Simulation summary

1. Y2Ni4IrAs3 [P-4m2]: r2SCAN meta-GGA mean atomic volume 16 Å^3/atom
2. Zr₂WAl₃ [R-3m, No. 166]: r2SCAN meta-GGA ΔHf -0.4 eV atom⁻¹
3. TaMoSb [P4/nmm, No. 129]: r2SCAN+rVV10 wavelength of the dip in R(λ) 450 nm, reflectivity at the dip 47 %
4. Mn₄InGaC₂ [P-6m2, No. 187]: r2SCAN meta-GGA mean atomic volume 12 Å^3/atom